Simulation summary

PBEsol+DMFT run on PdAg2F3Br in Amm2 finished: maximum PM-phase persistent d-shell moment = 0.043 μB, maximum equal-time d-shell moment = 0.806 μB